Simulation summary

Compound & Space group & System & Method & Remark & Result \\
\hline
WZr$_{6}$Sb$_{2}$ & P$\bar{6}$2m, No. 189 & - & r²SCAN & - & formation energy -0.46 eV/atom \\
PtVGe & P2$_{1}$/m, No. 11 & - & r²SCAN & - & formation energy -0.44 eV/atom \\
AlPb$_{2}$AgLa & I$\bar{4}$m2, No. 119 & - & r²SCAN & - & mass per unit volume 8.612 g/cm^3; mean nearest-neighbour distance 3.001 Å; lattice parameter along the a axis 4.393 Å; c lattice constant 13.75 Å; ⟨d⟩ from the Pb site to its 5 NNs 2.934 Å \\
AlIn$_{7}$Sb$_{8}$ & Amm2, No. 38 & - & GGA-PBEsol & - & formation energy -0.07 eV/atom \\
C$_{6}$H$_{8}$O$_{4}$ & P1, No. 1 & (010) in-plane biaxial strain of +3.6%, no out-of-plane cell relaxation & SCAN+rVV10 & - & computed direct band gap 3.917 eV \\
Al6Te2Se3S & P3m1 & +1% biaxial strain in the (0001) plane & TM & - & electron effective mass m* 0.47 m_e \\
C$_{6}$H$_{4}$N$_{2}$O & P2$_{1}$/c, No. 14 & at 2 gigapascals & mTASK & doubtful & electron effective mass m* 4.49 m_e \\
Cu9Zn2 & C2/m & - & r²SCAN & - & formation energy -0.05 eV/atom \\
V$_{2}$MoBaO$_{8}$ & P$\bar{3}$m1, No. 164 & - & HSE & - & total magnetic moment per atom 0.17 μB per atom \\
MnMgF$_{6}$ & R$\bar{3}$, No. 148 & at 10 gigapascals & GGA-PBEsol & - & computed band gap 2.17 eV \\
Al3B4N7 & R3m & +1% uniaxial strain along [11-20], other dimensions held & GGA-PBEsol & - & direction-averaged hole mass m$_{h}$ (harmonic mean) 1.055 m_e; strain energy 1.072 meV per atom; longitudinal stress in uniaxial tension (+) or compression (−) 4.652 GPa \\
Ga$_{2}$V & Fddd, No. 70 & - & MACE-MPA-0 (machine-learned potential) & - & cell volume per atom 17.0 A^3/atom \\
BaSrH2Br4 & P1 & P1 order with 58% unlike pairs & GGA-PBEsol & - & formation energy -1.74 eV/atom \\
Mn$_{2}$LaBaS$_{5}$ & P4/mmm, No. 123 & (001) in-plane biaxial strain of +1.5%, no out-of-plane cell relaxation & GGA-PBEsol & - & average in-plane normal stress (+ tensile, − compressive) 2.460 GPa \\
Sn$_{2}$Ir$_{2}$SeS & Pc, No. 7 & -1.2% (010) biaxial strain & SevenNet-0 (machine-learned potential) & - & cell volume per atom 19.7 A^3/atom \\
ZnGa4As4S & R3m & - & HSE & - & computed direct band gap 1.488 eV \\